Computed values

HfZrSiGeO$_{8}$ in I$\bar{4}$m2, #119 by PBEsol → a-axis lattice constant 6.638 Å, lattice parameter c 6.110 Å, ρ$_{calc}$ 6.148 g/cm^3, average nearest-neighbour interatomic distance 1.762 Å, mean separation ⟨d⟩ between silicon and its 4 closest neighbors 1.642 Å, mean separation ⟨d⟩ between germanium and its 4 closest neighbors 1.739 Å
TiSeS in P$\bar{3}$m1, #164, Bi$_{Se}$ center, 25% Bi-doped by PBE+D3(BJ) → a-axis lattice constant 3.400 Å, lattice parameter c 11.87 Å, mean distance between the dopant and its 3 nearest neighbours 3.022 Å, relative change in volume per atom 3.465 %
Sc$_{2}$In$_{4}$O$_{9}$ in Cm, #8 by r2SCAN → CBM effective mass 0.29 m_e
WRu in Amm2 by MACE-MPA-0 (machine-learned potential) → formation energy per atom 0.1 eV per atom
ordered Sb$_{2}$S$_{1.5}$Se$_{1.5}$ in P2$_{1}$/m, #11 by r2SCAN+D3(BJ) → orientationally averaged effective hole mass (harmonic average) 0.829 m_e
MoSSe in P-3m1, sheet, 5 layers by vdW-DF-cx (remark: doubtful) → ionization potential 5.3 eV
ordered inverse spinel Zn$_{2}$TiO$_{4}$ by HSE03 → theoretical widest DOS gap near the Fermi level E$_{F}$ 3.833 eV, theoretical energy gap between occupied and unoccupied states 3.833 eV [lab value: Zn2TiO4 (cubic inverse spinel, Fd-3m): optical gap = 3.56 eV (direct Tauc plot, phase assigned within multiphase powder, diffuse reflectance Tauc plot)]
SnGeSi$_{2}$O$_{8}$ in P1, #1 by PBE → volume 17 A^3/atom
Hg$_{2}$Ga$_{2}$Se$_{3}$Te in P3m1, #156 by PBE+D3(BJ) → a-axis lattice constant 3.749 Å, lattice parameter c 17.02 Å
zinc-blende ScN in F-43m, (110) surface, 10.3 Å film by r2SCAN → average nearest-neighbour interatomic distance 2.058 Å, distance between the top and bottom atomic planes of the slab 8.450 Å, shortest interatomic distance 2.014 Å
CaBe$_{2}$Ge$_{2}$ in P4/nmm, #129, (100)-oriented surface, film thickness 8.1 Å by PBEsol+D3 → workfunction 4.0 eV
In4GaSb2As3 in Cm by PBE → theoretical energy gap 0.0 eV
ZnCd3Sn2O8 in Pm by PBE (remark: doubtful: it includes the strain energy of another functional's geometry) → formation energy referenced to the Pbam phases of Cd$_{2}$SnO$_{4}$ and Zn$_{2}$SnO$_{4}$ 21.86 meV/atom
HfZrWMo$_{3}$ in R3m, #160, Fe$_{Mo}$ center, 1 of 12 replaced by RPBE → mean density of states in a window of roughly ±0.4 eV centred on E$_{F}$ 0.629 states/eV per atom, DOS spin polarization near E$_{F}$ 6.44 %, net spin magnetic moment per cell 0.852 μ_B
GeSi$_{2}$ in Cm, #8, C$_{Ge}$ center (site 4 of 4), 1 of 12 replaced by PET-OMat-S (machine-learned potential) → substitution energy 1.3 eV
Ag$_{2}$ZnSiSO$_{3}$ in Pc, #7 by PBEsol (remark: doubtful) → orientationally averaged effective hole mass (harmonic average) 1.840 m_e